Calculated properties

* MoPd2 (Immm): PBEsol average DOS within approximately ±0.2 eV of the Fermi level 0.677 states/eV per atom, mean Fermi velocity ⟨vF⟩ 4.614 10⁵ m/s, Voigt–Reuss–Hill shear modulus 114.3 GPa, Hill-averaged Young's modulus 298.0 GPa, isotropic Poisson ratio (VRH) 0.303, polycrystalline longitudinal elastic wave velocity vl 5.866 km s⁻¹
* BaSn2Ge2 (I4/mmm): HSE06 average DOS within approximately ±0.2 eV of the Fermi level 0.323 states/eV per atom
* Sn3Si6C (Imm2), at 2 GPa: r2SCAN average DOS within approximately ±0.2 eV of the Fermi level 0.119 states/eV per atom
* HgNi (No. 221), -0.75% equibiaxial strain in (001): HISS average DOS within approximately ±0.2 eV of the Fermi level 0.349 states/eV per atom, mean Fermi velocity ⟨vF⟩ 9.904 10⁵ m/s, strain energy -0.196 meV per atom, average in-plane normal stress (+ tensile, − compressive) 0.296 GPa
* beta-Sn (I41/amd): HSE12s average DOS within approximately ±0.2 eV of the Fermi level 0.405 states/eV per atom, mean Fermi velocity ⟨vF⟩ 14.66 10⁵ m/s
* MgRuPdIn (No. 216), -2.4% equibiaxial strain in (111): optB88-vdW average DOS within approximately ±0.2 eV of the Fermi level 0.441 states/eV per atom, mean Fermi velocity ⟨vF⟩ 5.291 10⁵ m/s, strain energy 16.02 meV per atom, average in-plane normal stress (+ tensile, − compressive) -6.699 GPa
* RhCu3 (No. 65): TM average DOS within approximately ±0.2 eV of the Fermi level 0.711 states/eV per atom, mean Fermi velocity ⟨vF⟩ 3.880 10⁵ m/s
* LiBeP (P-6m2): mTASK average DOS within approximately ±0.2 eV of the Fermi level 0.143 states/eV per atom
* SrAgZn2Ga (No. 44): HSE06 average DOS within approximately ±0.2 eV of the Fermi level 0.346 states/eV per atom
* Ni2AuSi (No. 123): HSE06 average DOS within approximately ±0.2 eV of the Fermi level 0.342 states/eV per atom, mean Fermi velocity ⟨vF⟩ 6.100 10⁵ m/s, Voigt–Reuss–Hill shear modulus 53.54 GPa, Hill-averaged Young's modulus 147.4 GPa, elastic constant C11 288.4 GPa, elastic constant C12 109.5 GPa
* ScWO4 (No. 65): HSE06 average DOS within approximately ±0.2 eV of the Fermi level 0.085 states/eV per atom
* BaZnGe (No. 194), +2.4% equibiaxial strain in (0001): HSE06 average DOS within approximately ±0.2 eV of the Fermi level 0.069 states/eV per atom, strain energy 9.832 meV per atom, average in-plane normal stress (+ tensile, − compressive) 2.274 GPa